Computed values

ordered Ti0.5Zr0.5WSi2 (Pmm2, no. 25), using the TiW2TaSi4 cell parameters
functional: MS2
mean density of states in a window of roughly ±0.2 eV centred on E_F: 0.474 states/eV per atom

GaN (P-6m2)
functional: GGA-PBEsol
mean density of states in a window of roughly ±0.2 eV centred on E_F: 0.264 states/eV per atom
average band velocity magnitude at E_F: 5.011 10⁵ m/s
relative energy vs. the wurtzite polymorph: 919.1 meV per atom